Simulation summary

Ga3In2O9Sm (space group #185)
functional: HSE06
remark: 4f levels left out
computed band gap: 3.6 eV